DFT results

Q: What does PBEsol give for Al5PSb4 (space group Imm2)?
A: The m_h* (harmonic average over directions) is 0.295 m0.

Q: What does GFN1-xTB (tight binding) give for HfGeSi4N8 (space group Pm) (remark: doubtful)?
A: The m_h* (harmonic average over directions) is 3.684 m0.